Calculated properties

According to AM05, ordered In0.5Al0.5P0.25Sb0.75 (#25) (remark: doubtful: it includes the strain energy of another functional's geometry) has a formation energy of -0.14 eV per atom.

According to DFT-PBE, Mn2CoAuP2 (#31) (remark: doubtful) has a formation energy of -0.13 eV per atom.

At the PBE+D3(BJ) level, 4H-SnS2 (#186) (biaxial ε_∥ = -1.6%, (0001) plane) shows a static dielectric constant of 14.4. As measured, unstrained SnS2 (P-3m1) has a static permittivity of 17.8 (in the basal plane, infrared reflectivity).

At the PET-OMAD-S (machine-learned potential) level, Cs2CuAlCl6 (#164) (remark: without LO-TO splitting) shows a highest zone-center phonon frequency of 348 cm⁻¹.

According to DFT (r2SCAN), HfSnS4 (#65) (remark: doubtful: it includes the strain energy of another functional's geometry) has a formation energy of -1.03 eV per atom.

According to hybrid DFT (HSE06), InGaAl2P4 (P3m1) (P3m1 order with 40% unlike pairs) has a calculated band gap of 1.99 eV.

At the PBE+U level, YSc2CrO6 (#36) shows a net magnetic moment of 0.30 μB per atom.

According to AM05, bcc Fe has an elastic constant C44 of 121.1 GPa, a largest spin moment on one atom of 2.159 μB, a Poisson's ratio (Hill average) of 0.293, a longitudinal speed of sound in a polycrystal of 6.270 km/s, a transverse speed of sound in a polycrystal of 3.395 km/s and an elastic Debye temperature of 509.5 K. Experiment gives Fe (Im-3m) a C44 of 116 GPa (α, 298 K), an ordered moment of 2.18 μB (for Fe, spin moment, 3d plus 4s, neutron diffraction), a Poisson's ratio of 0.29 (α, 298 K), a longitudinal speed of sound of 5.85 km/s (plate (bulk) velocity), a transverse speed of sound of 3.23 km/s (293 K, isotropic solid) and a Debye temperature of 457 K (bcc, 0 K, calorimetric).

At the DFT-PBE level, ordered In0.5Al0.5Sb (#160) (-3% uniaxial deformation along [0001]) shows a mean transverse strain of 0.692 %.

According to DFT (r2SCAN), Y3InN4 (Cmmm) has an energy relative to the C2/m order with 42% unlike pairs of 1.270 meV/atom.

At the WC level, LaRh3 (#166) (at a pressure of 12 GPa) shows a calculated band gap of 0.00 eV. Experimentally, LaRh3 (CeNi3 type, P63/mmc) at ambient pressure has a band gap of 0 eV (a metal, no gap).

At the MACE-MPA-0 (machine-learned potential) level, NbCo (Pm-3m) (-0.5% uniaxial strain along [111]) shows an energy relative to the unstrained cell of 0.121 meV/atom and a uniaxial stress, positive in tension of -0.538 GPa.

At the DFT-PBEsol level, L12 Pd3Fe (#221) shows a net magnetic moment of 1.07 μB per atom. As measured, it has a saturation moment per atom of 1 μB (Cu3Au type, approximate value).

According to PW91, NiAgIn3 (P3m1) (+1% biaxial strain in the (10-10) plane) has a density of states within about 0.2 eV of the Fermi level of 0.302 states/eV per atom.

At the DFT (LDA) level, SrMg2N2 (#164) (biaxial ε_∥ = -2.4%, (0001) plane) shows a calculated smallest direct gap of 1.724 eV.

According to SevenNet-l3i5 (machine-learned potential), Pb2TiSnO6 (#25) has a lowest optical phonon at the zone centre (negative if imaginary) of -65.30 cm⁻¹.